Simulation summary

## clean (100) surface of TiN, (1,3-cyclohexadiene)(p-cymene)ruthenium adsorbed on a full inhibitor layer of aniline (bound by aniline → C6H6N* + ½ H2; 4.5 per nm²), less one molecule per cell,, in-plane cell area 1.78 nm², pressure of the gas 10 Pa
transition-state theory on rev-vdW-DF2//r2SCAN+rVV10 results
remark: not checked against measurements; its electronic state is in doubt; with estimated vibrations
log10 of the equilibrium fractional coverage by the intact molecule, ignoring reactions (250 °C): -8.0

## bare Mo(110) slab, reaction C4H7O* → C3H7* + CO* at a full inhibitor layer of butanoic acid (bound by nPrCOOH → C4H7O* + O* + ½ H2; 3.9 per nm²), 1.54 nm² supercell
transition-state theory on optB88-vdW//r2SCAN+rVV10 results
remark: r2SCAN+rVV10 missed its lab check on layers' densities and losses; the products may lie far above their lowest places; with estimated vibrations
log10 of the reverse rate constant in s⁻¹ (250 °C): 12.4

## amorphous SiO$_2$ with 4.1 OH/nm², reaction OH* + Si(OH)(OtBu)3 → C12H27O4Si* + H2O (Si(OH)(OtBu)3 = tris(tert-butoxy)(hydroxy)silane) at a full inhibitor layer of (dimethylamino)trimethylsilane (bound by SiMe3(NMe2) + H* → SiC3H9* + C2H7N; 2.8 per nm²), in-plane cell area 1.45 nm², pressure of the gas 10 Pa
transition-state theory on optB88-vdW//r2SCAN+rVV10 results
remark: not checked against measurements; one patch of a glass that a learned potential made; the slab has a lower form; with estimated vibrations
Arrhenius activation energy of the reaction from the adsorbed state (250 °C): 2.76 eV
log10 of the rate constant of the reaction from the adsorbed state in s⁻¹ (250 °C): -14.1
log10 of the reaction probability per collision (250 °C): -24.8

## Si(100)-(2×1) with one Si–OH and one Si–H per dimer and all Si–OH sites along the same edge of the row, reaction Ru(tmm)(CO)3 → Ru(tmm)(CO)2* + CO (Ru(tmm)(CO)3 = tricarbonyl(trimethylenemethane)ruthenium), in-plane cell area 1.18 nm², pressure of the gas 10 Pa
transition-state theory on HSE06-D3(BJ)//r2SCAN+rVV10 results
remark: r2SCAN+rVV10 missed its lab check on sticking probabilities
log10 of the net rate per site in s⁻¹, ignoring competing reactions (150 °C): -14.7
log10 of the net rate per site in s⁻¹, ignoring competing reactions (250 °C): -12.0
log10 of the net rate per site in s⁻¹, ignoring competing reactions (350 °C): -10.1
log10 of the net rate per site in s⁻¹, ignoring competing reactions (450 °C): -8.7

## amorphous HfO$_2$ with 6.7 OH/nm², reaction Si2H6 → SiH3* + SiH3*, 1.19 nm² supercell
rev-vdW-DF2//r2SCAN+rVV10 results
remark: r2SCAN+rVV10 missed its lab check on barriers; one patch of a glass that a learned potential made; other bonds change too
activation barrier (from the adsorbed state): 0.79 eV
transition-state energy (relative to the separated reactants): 0.29 eV

## β-Si3N4(0001) with 6.0 Cl and 6.0 NH per nm², tricarbonyl(2,3-dimethylbutadiene)ruthenium adsorbed, 1.50 nm² cell
ωB97M-V//r2SCAN+rVV10 results
remark: not checked against measurements
molecular adsorption energy (negative if bound): -0.53 eV

## bare Rh(111), reaction MoO2Cl2 → MoO2Cl* + Cl* at a full inhibitor layer of aniline (bound by aniline → C6H6N* + ½ H2; 3.0 per nm²), less one molecule per cell,, 0.99 nm² cell
r2SCAN+rVV10 results
remark: r2SCAN+rVV10's magnetism here may be an artefact
reacting Mo-Cl distance at the transition state: 2.99 Å
reacting Cl-Rh distance at the transition state: 2.34 Å

## amorphous WO3 with 4.1 OH per nm² (a model of tungsten's native oxide), reaction MoO2(acac)2 → MoO2(acac)* + acac* (MoO2(acac)2 = bis(acetylacetonato)dioxomolybdenum), 1.46 nm² cell, gas at 10 Pa
transition-state theory on ωB97M-V//r2SCAN+rVV10 results
remark: r2SCAN+rVV10 missed its lab check on sticking probabilities; a higher saddle may lie on the way; an approximate top, which may be no true saddle; one patch of a glass that a learned potential made; with estimated vibrations
Arrhenius activation energy of the reaction from the adsorbed state (250 °C): 0.84 eV
log10 of the rate constant of the reaction from the adsorbed state in s⁻¹ (250 °C): 4.2
log10 of the reverse rate constant in s⁻¹ (250 °C): 1.7
log10 of the forward rate per site in s⁻¹, ignoring the reverse reaction (250 °C): 1.3

## Cu2O(100) with 5.6 bridging OH per nm² (a model of copper's native oxide), carrying the product of O-H* + MoO2Br2 → O-MoO2Br* + HBr, reaction MoO2Br* + H2 → MoHO2* + HBr, 1.43 nm² cell
r2SCAN+rVV10 results
Bader charge of the reacting Mo atom at the transition state: 2.44 e
Bader charge of the reacting Br atom at the transition state: -0.45 e

## amorphous MoO3 with 4.1 OH per nm² (a model of molybdenum's native oxide), reaction C4H12NOSi* + H2 → C4H13NOSi + H* at a full inhibitor layer of bis(dimethylamino)dimethylsilane (bound by SiMe2(NMe2)2 + H* → SiC4H12N* + C2H7N; 2.0 per nm²), 1.46 nm² cell
r2SCAN+rVV10 results
remark: one patch of a glass that a learned potential made
length of the new H-Mo bond in the product: 1.70 Å

## amorphous Al$_2$O$_3$ with 7.2 OH/nm², reaction [C2H5O]* + Mo(NtBu)2(NMe2)2 → NMe2* + [C2H5O]Mo(NtBu)2(NMe2) (Mo(NtBu)2(NMe2)2 = bis(tert-butylimido)bis(dimethylamido)molybdenum) at a full inhibitor layer of ethanol (bound by EtOH + OH* → C2H5O* + H2O; 5.4 per nm²), less one molecule per cell,, in-plane cell area 1.11 nm², pressure of the gas 10 Pa
transition-state theory on r2SCAN+rVV10 results
remark: not checked against measurements; from a constrained structure, not a true saddle; one patch of a glass that a learned potential made; the constraint may raise the top; the slab has a lower form; with estimated vibrations
log10 of the reaction probability per collision (250 °C): -18.3

## bare W(110) slab, reaction C8H20NSi* + H2O → SiMe2(nBu)(NMe2) + OH* at a full inhibitor layer of butyl(dimethylamino)dimethylsilane (bound by SiMe2(nBu)(NMe2) → SiC8H20N* + ½ H2; 2.0 per nm²), in-plane cell area 1.48 nm², pressure of the gas 10 Pa
transition-state theory on rev-vdW-DF2//r2SCAN+rVV10 results
remark: r2SCAN+rVV10 missed its lab check on layers' densities and losses
Arrhenius activation energy of desorption of the gaseous product (250 °C): 0.93 eV
log10 of the rate constant of desorption of the gaseous product in s⁻¹ (250 °C): 9.8